Calculated properties

[HSE06@PBE] SnGeSeTe (space group Pmn21), -0.75% uniaxial strain along [100]: theoretical bandgap energy = 0.59 eV
[DFT-r2SCAN] SnSi5C6 (space group R3), -1.5% uniaxial strain along [1-100]: theoretical bandgap energy = 2.61 eV
[PBE+D3(BJ)] orthorhombic Ba₂ZnSb₂ (space group Ibam), +1% equibiaxial strain in (001): theoretical bandgap energy = 0.33 eV
[DFT-PBE] rhombohedral AgLaO₂ (space group R3̄m), lattice parameters set to KLaO₂ values: theoretical bandgap energy = 1.10 eV
[GW (G₀W₀@PBE)] Zr3GeO8 (space group Immm): theoretical bandgap energy = 3.46 eV
[GW (G₀W₀@PBE)] B1 MgSe: theoretical bandgap energy = 2.97 eV; vs experiment: MgSe (zinc blende, F-43m): band gap 4.05 eV (300 K)
[rSCAN] tetragonal Ta₅Si₃, +1.6% equibiaxial strain in (001): theoretical bandgap energy = 0.00 eV; vs experiment: unstrained Ta5Si3 (I4/mcm): band gap 0 eV (metallic, no gap)
[DFT-PBE] monoclinic Cs₆Cr₂O₅ (space group Cm), under uniaxial strain of +0.5% in the [100] direction (remark: doubtful: the gap is so narrow that the bands may be crossed or inverted): theoretical bandgap energy = 0.12 eV
[DFT (LDA)] monoclinic ScTaCl₈ (space group P2), [010]–[100] shear strain: +4.5%: theoretical bandgap energy = 1.81 eV
[DFT (LDA)] hexagonal close-packed Ni, under uniaxial strain of -1.6% in the [11̄00] direction: theoretical bandgap energy = 0.00 eV; vs experiment: unstrained Ni (phase not stated): band gap 0 eV (a metal, no gap)
[HSE06@PBE] rhombohedral InAlO₃ (space group R32): theoretical bandgap energy = 4.17 eV
[GW (G₀W₀@PBE)] trigonal SiGe (space group P3m1), at a pressure of 1 GPa: theoretical bandgap energy = 0.73 eV; vs experiment: Si0.5Ge0.5 (alloy, amorphous): optical gap 1.45 eV (film, hydrogenated a-Si,Ge:H, about 50 at.% Ge, glow discharge, Tauc plot)